Computed values

vdW-DF2 gives Ti2Mo2Rh (I4/mmm) a density of states within about 0.2 eV of the Fermi level of 0.513 states/eV per atom.